monoclinic MgInF5 [C2/c]
functional: DFT-HSE06
calculated minimum direct band gap: 6.96 eV
calculated band-gap energy (incl. SOC): 6.96 eV

tetragonal ZrCuSiAs [P4/nmm], (111) face
functional: DFT-r2SCAN
workfunction: 4.33 eV

monoclinic TiV5 [C2/m], (110) face
functional: DFT-r2SCAN
surface energy per unit area: 2.44 J/m²

monoclinic Sr3Si2As4 [C2/c]
functional: r²SCAN+rVV10
ΔH_f: -1.01 eV/atom